Calculated properties

1. CaMnO2 (I-42d, #122): HSE06 calculated minimum vertical gap between the valence and conduction bands 3.20 eV